DFT results

| Crystal | Space group | Case | Theory | Result | experimental value |
|---|---|---|---|---|---|
| trigonal InGa5As6 | P3m1 | [0001] axis strained uniaxially by -1% | PBEsol | lattice parameter a 4.042 Å; length of lattice vector c 19.84 Å; density ρ 5.399 g/cm3; average nearest-neighbor distance 2.457 Å; minimum first-shell distance around As 2.433 Å; longest As bond length in the first coordination shell 2.614 Å | - |
| monoclinic Fe4Co2PtNi | C2/m | - | PBE | lattice parameter a 8.927 Å; b 5.134 Å; length of lattice vector c 4.450 Å; density ρ 10.24 g/cm3; average nearest-neighbor distance 2.535 Å; β (conventional cell) 108.9 degrees | - |
| monoclinic Ti4PtNi3Si4 | Pm | -2.4% (001) biaxial strain | r2SCAN | lattice parameter a 6.041 Å; b 3.588 Å; length of lattice vector c 7.198 Å; density ρ 7.185 g/cm3; average nearest-neighbor distance 2.381 Å; minimum first-shell distance around Si 2.247 Å | - |
| AlB2-type niobium diboride | P6/mmm | - | PBE | lattice parameter a 3.106 Å; length of lattice vector c 3.327 Å; density ρ 6.842 g/cm3; average nearest-neighbor distance 2.011 Å | a = 3.089, c = 3.303 Å (AlB2 type (C32), ideal composition, X-ray diffraction), density 6.97 g/cm³ (hexagonal) |
| monoclinic Mg2GeSiN4 | Pc | [100] axis strained uniaxially by +0.75% | LDA | lattice parameter a 5.087 Å; b 5.347 Å; length of lattice vector c 8.223 Å; density ρ 3.873 g/cm3; average nearest-neighbor distance 1.834 Å; minimum first-shell distance around N 1.738 Å | - |
| rhombohedral Cd2Zn3SeTe4 | R3m | at a pressure of 2 GPa | r2SCAN | lattice parameter a 4.326 Å; length of lattice vector c 53.31 Å; density ρ 5.827 g/cm3; average nearest-neighbor distance 2.618 Å; minimum first-shell distance around Cd 2.612 Å; longest Cd bond length in the first coordination shell 2.798 Å | - |
| trigonal Co2NiSi6 | P-3m1 | - | r2SCAN | lattice parameter a 3.759 Å; length of lattice vector c 9.261 Å; density ρ 5.057 g/cm3; average nearest-neighbor distance 2.284 Å; minimum first-shell distance around Si 2.264 Å; longest Si bond length in the first coordination shell 2.664 Å | - |
| RuCoRh | P3m1 | - | PBEsol | lattice parameter a 2.623 Å; length of lattice vector c 6.304 Å; density ρ 11.62 g/cm3; average nearest-neighbor distance 2.537 Å | - |
| Zr2SSe2Te | P3m1 | +2% uniaxial strain along [1-100] | PBE+D3(BJ) | lattice parameter a 3.729 Å; length of lattice vector c 25.13 Å; density ρ 5.564 g/cm3; average nearest-neighbor distance 2.691 Å; minimum first-shell distance around Te 2.915 Å; longest Te bond length in the first coordination shell 2.941 Å | - |
| Mo4SSe7 | Cm | at 4 GPa | PBE+D3(BJ) | lattice parameter a 25.05 Å; b 3.220 Å; length of lattice vector c 5.575 Å; density ρ 7.337 g/cm3; average nearest-neighbor distance 2.480 Å; minimum first-shell distance around S 2.390 Å | - |
| monoclinic InGaO3 | C2/m | at a pressure of 8 GPa | r2SCAN | lattice parameter a 11.02 Å; b 3.090 Å; length of lattice vector c 6.625 Å; density ρ 7.024 g/cm3; average nearest-neighbor distance 1.947 Å; minimum first-shell distance around O 1.817 Å | - |
| monoclinic In3Ga3Al2N8 | Cm | -3% (100) biaxial strain | PBE | lattice parameter a 22.81 Å; b 3.220 Å; length of lattice vector c 5.593 Å; density ρ 6.001 g/cm3; average nearest-neighbor distance 1.955 Å; minimum first-shell distance around N 1.863 Å | - |
| trigonal Na2BaMgPNO8 | P3 | - | PBE | lattice parameter a 5.207 Å; length of lattice vector c 7.300 Å; density ρ 3.688 g/cm3; average nearest-neighbor distance 1.734 Å; minimum first-shell distance around N 1.322 Å; longest N bond length in the first coordination shell 1.434 Å | - |
| PtCu | Cmmm | - | PBE | lattice parameter a 2.766 Å; b 4.635 Å; length of lattice vector c 4.437 Å; density ρ 15.10 g/cm3; average nearest-neighbor distance 2.614 Å; shortest Pt nearest-neighbor distance 2.614 Å | PtCu (hongshiite, R-3m): density 15.63 g/cm³ |
| trigonal ReRu | P3m1 | - | PBEsol | lattice parameter a 2.725 Å; length of lattice vector c 21.65 Å; density ρ 17.13 g/cm3; average nearest-neighbor distance 2.659 Å; shortest Ru nearest-neighbor distance 2.639 Å | - |
| trigonal Pb4SiC3 | P3m1 | at a pressure of 4 GPa | rev-vdW-DF2 | lattice parameter a 3.642 Å; length of lattice vector c 13.69 Å; density ρ 9.427 g/cm3; average nearest-neighbor distance 2.253 Å; minimum first-shell distance around C 1.749 Å; longest C bond length in the first coordination shell 2.589 Å | - |